Computed values

SnIn₃Cu₄ (No. 25) (+1% uniaxial deformation along [100]) was studied in PBE, where its longest distance from Sn to its first shell of neighbours equals 2.829 Å and its mean transverse strain equals -0.294 %.